Task: estimate the detailed balance with unit sticking on rev-vdW-DF2 result for cyclo-CH2CH2CH2CHCH_ads at the Si/Ti-terminated Ti5Si3(0001) surface (remark: this method missed its lab check on binding energies; the program warned about an electronic state).
Answer: lg(k_des/s⁻¹) at T = 200 °C -3.1, lg(k_des/s⁻¹) at T = 300 °C 0.5 and lg(k_des/s⁻¹) at T = 400 °C 3.1

Q: What does transition-state theory on r2SCAN+rVV10 give for bis(ethylcyclopentadienyl)ruthenium adsorbed on a full inhibitor layer of butylphosphonic acid (bound by BuPO3H2 → PC4H10O3* + ½ H2; 5.9 per nm²) on clean molybdenum (110) surface (10 Pa gas pressure, 1.54 nm² cell) (remark: not checked against measurements; with estimated vibrations)?
A: The base-10 logarithm of the equilibrium fractional coverage of the intact adsorbate at 250 °C, without reactions is -9.9.

Q: What does dielectric-dependent range-separated hybrid r2SCAN give for an in-plane V_S–V_S divacancy in free-standing monolayer 1T-PtS2 (remark: an unsure charge correction; a charge is only barely stable; such values missed their lab check)?
A: The trap level Et − Ev (+1/+2) is 0.01 eV, the trap depth Ec − Et (+1/+2) is 3.15 eV and the Fermi-level position of the +2/+1 charge-state transition, with the vacuum level as zero is -7.26 eV.

Task: estimate the transition-state theory on r2SCAN+rVV10 result for the reaction aniline → C6H6N* + H* (by C-H scission) on clean (010) surface of orthorhombic NiSi (Pnma, b < a and b < c) (10 Pa gas pressure, 1.13 nm² cell) (remark: this method missed its lab check on sticking probabilities; the slab has a lower form; with estimated vibrations).
Answer: log10 of the prefactor of the reaction from the adsorbed state in s⁻¹ at 250 °C 12.9 and common logarithm of the forward reaction rate coefficient (per second, from the adsorbed state) at 250 °C 1.0

Task: estimate the ωB97X-D3(BJ) result for the gas-phase addition of N2H4 to MoO2Br2 to form MoO(NH2NH)(OH)Br2.
Answer: net atomic charge of Mo in the product from Hirshfeld population analysis 0.78 e

Q: What does harmonic transition-state theory on rev-vdW-DF2 give for the reaction Ti(CH3NCH2)(N(CH3)2)3* → Ti(N(CH3)2)3* + CH3NCH2* on Si-terminated C49-TiSi2(021) (axes a < c < b) (remark: this method missed its lab check on barriers; the saddle has no imaginary mode on a rigid slab; the barrier may be too low, as DFT didn't follow the whole path)?
A: The log10 of the forward rate constant in s⁻¹ at 200 °C is -0.5, the log10 of the forward rate constant in s⁻¹ at 300 °C is 1.8, the log10 of the forward rate constant in s⁻¹ at 400 °C is 3.4 and the lg(k_rev/s⁻¹) at 300 °C, site-normalised, unit coverages is -0.3.

Task: estimate the r2SCAN+rVV10//rev-vdW-DF2 result for CH3C(C)CHC(CH3)CHO* → CH3C(C)CC(CH3)CHO* + H* on Ru(10-11) (remark: not checked against measurements).
Answer: reaction energy relative to isolated adsorbed species, without coadsorbate interactions -0.35 eV

Q: What does PBEsol on HSE06 geometries give for Sn on Si's site next to Zn on Si's site in diamond cubic Si in Fd-3m (charge -1, spin 1/2, about C3v symmetry, nucleus: Sn with 3 Si at 2.53 to 2.54 Å and 1 Zn at 2.66 Å, part of the defect and with the most spin) (remark: the isotropic part lacks core polarization)?
A: The isotropic component of the tin-119 hyperfine tensor is -1228 MHz and the anisotropic ¹¹⁹Sn hyperfine coupling constant b (A∥ = a + 2b) is -242 MHz.

Q: What does ωB97M-V/C-PCM//B3LYP-D4 give for the reaction HF + Si(OH)3(OGa(OH)2(H2O)) → Si(OH)4 + GaF(OH)2(H2O) in aqueous solution (undissociated species, c = 1 mol/L, pure H2O as implicit solvent only) (remark: checked against only a few measurements)?
A: The free energy of reaction ΔGr (T = 25 °C) is -22.4 kJ/mol.

Task: estimate the B2GP-PLYP-D3(BJ)//ωB97X-D3(BJ) result for the gas-phase dissociation GaH2(SMe) → GaH2 + SMe (remark: not checked against measurements).
Answer: energy required to break the bond at T = 0 K 3.56 eV

Q: What does r²SCAN give for an O atom (bonded to 1 In, 1 Ga and 1 Zn; 2.65 Å from the defect) at interstitial H (charge -1; as a hydroxyl; nearest metals In at 2.5 Å, In at 2.7 Å, Ga at 2.9 Å, In at 3.0 Å and Ga at 3.0 Å) in a-InGaZnO4 (low density, 5.53 g/cc) (remark: not checked against measurements; a learned potential made the glass; it may ionize in a larger cell; metals trap two of the electrons, and in HSE06 such forms are almost never as stable as charge +1; without the cell's charged background, about 0.2 eV higher per unit of positive charge; with the core hole its sign may differ)?
A: The initial-state ΔBE(O 1s) vs. the O mean in the defect-free film is -0.19 eV and the initial-state ΔBE(O 1s) vs. the same atom without the defect is -0.16 eV.

Q: What does optB88-vdW//r2SCAN+rVV10 give for the reaction Hf(NMe2)4 → C8H23HfN4* + H* (by C-H scission; Hf(NMe2)4 = tetrakis(dimethylamido)hafnium) at a full inhibitor layer of methanethiol (bound by MeSH → CH3S* + ½ H2; 6.1 per nm²), less one molecule per cell, on clean copper (111) surface (surface cell area 1.48 nm²) (remark: not checked against measurements; a product has no bond to the surface, and might desorb; the inhibitors move aside, over an unknown barrier)?
A: The ΔEr for forming the adsorbed products from the non-interacting reactants is -0.12 eV.